Calculated properties

breaking of the Si-Sn bond in a cluster model of SiGeSn, SiH₃-SnH₃, on reaction with HF in the aqueous phase, 3 further explicit waters, etchant at 1 mol/L, associative path by PBE0-D3(BJ)/SMD//B3LYP-D4 (remark: this method missed its lab check; rough, as its top isn't a saddle) -> Gibbs energy barrier at 25 °C (largest rise from the reactants or any minimum reached first) 87.4 kJ/mol, log10 of the Eyring rate per bond in s⁻¹ (25 °C, 1 mol/L of etchant) -2.5
the gas-phase reaction cyclo[C(CHCH2)CHCHCHCHCH] → cyclo[C(CHCH)CHCHCHCHCH] + H by CCSD(T)//PBE0-D3(BJ) (remark: not checked against measurements) -> reaction enthalpy at 298 K 463.2 kJ/mol